CoRh6Pt (P4/mmm) | HSE06 | density of electronic states g(E) within roughly 0.4 eV on either side of the Fermi level: 0.829 states/eV per atom | maximum local spin moment: 2.444 Bohr magnetons
V11Co (Immm) | r2SCAN+rVV10 (remark: doubtful: the average over energy may be far from the value at the Fermi level itself, and can even change the other way) | density of electronic states g(E) within roughly 0.4 eV on either side of the Fermi level: 1.231 states/eV per atom
HfVO4 (P4/nmm) | WC | density of electronic states g(E) within roughly 0.4 eV on either side of the Fermi level: 0.364 states/eV per atom | spin polarization around the Fermi energy: 99.44 % | maximum local spin moment: 1.094 Bohr magnetons
IrAlO4 (I41md), at 7.5 gigapascals | PBEsol | density of electronic states g(E) within roughly 0.4 eV on either side of the Fermi level: 0.315 states/eV per atom
Al2BN2Sb (P3m1) | rSCAN | density of electronic states g(E) within roughly 0.4 eV on either side of the Fermi level: 0.111 states/eV per atom
La3Fe2O7 (I4/mmm) | r2SCAN-L | density of electronic states g(E) within roughly 0.4 eV on either side of the Fermi level: 0.465 states/eV per atom | spin polarization around the Fermi energy: -55.59 % | maximum local spin moment: 3.172 Bohr magnetons
Mo4Mn5CrCo2 (C2/m) | PBEsol | density of electronic states g(E) within roughly 0.4 eV on either side of the Fermi level: 1.139 states/eV per atom | arithmetic mean of the Voigt and Reuss shear moduli: 144.6 GPa | aggregate Young's modulus Y (VRH): 374.2 GPa | νH: 0.293 | longitudinal sound velocity vl (polycrystalline): 7.181 km s⁻¹ | transverse elastic wave velocity in the polycrystal: 3.882 km s⁻¹
γ-brass Cu9In4 | OFR2 | density of electronic states g(E) within roughly 0.4 eV on either side of the Fermi level: 0.192 states/eV per atom
V6MnCo (Cmmm), +0.75% biaxial strain in the (010) plane | HISS | density of electronic states g(E) within roughly 0.4 eV on either side of the Fermi level: 0.701 states/eV per atom
Ba2Cu2BiAs (P-6m2), at 1.5 gigapascals | MGGAC | density of electronic states g(E) within roughly 0.4 eV on either side of the Fermi level: 0.173 states/eV per atom
Ag6BiSbS4Se4 (P1) | PBEsol | density of electronic states g(E) within roughly 0.4 eV on either side of the Fermi level: 0.429 states/eV per atom
WSn3S6Se2 (Pm) | rev-vdW-DF2 | density of electronic states g(E) within roughly 0.4 eV on either side of the Fermi level: 0.208 states/eV per atom
WTa2Al8 (C2/m) | optPBE-vdW | density of electronic states g(E) within roughly 0.4 eV on either side of the Fermi level: 0.397 states/eV per atom
Zn3SnPb2As3Sb3 (Cm) | optB88-vdW | density of electronic states g(E) within roughly 0.4 eV on either side of the Fermi level: 0.131 states/eV per atom
TiRu6Si5 (Cmmm) | PBEsol | density of electronic states g(E) within roughly 0.4 eV on either side of the Fermi level: 0.201 states/eV per atom
W2Pt2AgAu (Imma) | OFR2 | density of electronic states g(E) within roughly 0.4 eV on either side of the Fermi level: 0.426 states/eV per atom
BaLa5S8 (I-4) | r²SCAN | density of electronic states g(E) within roughly 0.4 eV on either side of the Fermi level: 0.619 states/eV per atom | arithmetic mean of the Voigt and Reuss shear moduli: 32.77 GPa | aggregate Young's modulus Y (VRH): 85.12 GPa | elastic stiffness coefficient c11: 120.8 GPa | elastic stiffness coefficient c12: 45.36 GPa | elastic stiffness coefficient c13: 44.00 GPa
WTi2IrO8 (Cmm2), +1.5% uniaxial strain along [001], other dimensions held | PBEsol | density of electronic states g(E) within roughly 0.4 eV on either side of the Fermi level: 0.226 states/eV per atom | ΔE vs. the undeformed cell: 2.510 meV per atom | uniaxial normal stress (compression negative): 5.366 GPa
IrCo2 (P-3m1), (0001) plane strained biaxially by +2.4%, remaining dimensions unchanged | LDA | density of electronic states g(E) within roughly 0.4 eV on either side of the Fermi level: 1.383 states/eV per atom | maximum local spin moment: 1.550 Bohr magnetons
Ni5AuIn9 (P31m) | r2SCAN+rVV10 | density of electronic states g(E) within roughly 0.4 eV on either side of the Fermi level: 0.281 states/eV per atom
Ti3Ni4 (R-3), at 12 gigapascals | r²SCAN | density of electronic states g(E) within roughly 0.4 eV on either side of the Fermi level: 0.747 states/eV per atom
Zr15Ru (Pm-3m) | PBEsol | density of electronic states g(E) within roughly 0.4 eV on either side of the Fermi level: 1.418 states/eV per atom
ordered NbTe1.25S0.75 (Cm) | HSE06 | density of electronic states g(E) within roughly 0.4 eV on either side of the Fermi level: 0.498 states/eV per atom
CrAl2 (Pnma), spin-restricted | r²SCAN | density of electronic states g(E) within roughly 0.4 eV on either side of the Fermi level: 0.654 states/eV per atom | E − E(FM start): 342.0 meV per Cr atom
MoCu (Pnma) | PBEsol | density of electronic states g(E) within roughly 0.4 eV on either side of the Fermi level: 0.684 states/eV per atom | relative energy vs. the Pmma polymorph: 11.01 meV per atom
CoHgF2 (R-3m), moments at tetrahedral angles | AM05 | density of electronic states g(E) within roughly 0.4 eV on either side of the Fermi level: 0.678 states/eV per atom | maximum local spin moment: 2.441 Bohr magnetons | energy relative to the state initialized with parallel spins: 111.0 meV per Co atom
TaVPt2Se8 (P-1) | rVV10 | density of electronic states g(E) within roughly 0.4 eV on either side of the Fermi level: 0.498 states/eV per atom | spin polarization around the Fermi energy: 38.48 % | maximum local spin moment: 1.556 Bohr magnetons
Ga3Se3S (R-3m) | r²SCAN | density of electronic states g(E) within roughly 0.4 eV on either side of the Fermi level: 0.265 states/eV per atom | arithmetic mean of the Voigt and Reuss shear moduli: 23.57 GPa | aggregate Young's modulus Y (VRH): 63.40 GPa | elastic stiffness coefficient c11: 103.8 GPa | elastic stiffness coefficient c12: 48.58 GPa | elastic stiffness coefficient c13: 47.48 GPa
TaTiP (Pnma) | PBEsol | density of electronic states g(E) within roughly 0.4 eV on either side of the Fermi level: 0.415 states/eV per atom
TaCo4Ge6 (I-42m) | rVV10 (remark: doubtful: the average over energy may be far from the value at the Fermi level itself, and can even change the other way) | density of electronic states g(E) within roughly 0.4 eV on either side of the Fermi level: 0.552 states/eV per atom
Hf3Sn2Se7Te3 (P3m1) | r2SCAN+D3(BJ) | density of electronic states g(E) within roughly 0.4 eV on either side of the Fermi level: 0.154 states/eV per atom
Ti2TaNbCo4Al4 (Cm), -1.5% biaxial strain in the (001) plane | PBEsol | density of electronic states g(E) within roughly 0.4 eV on either side of the Fermi level: 0.629 states/eV per atom | ΔE vs. the undeformed cell: 5.203 meV per atom | mean in-plane stress σ∥ (positive = tensile): -4.097 GPa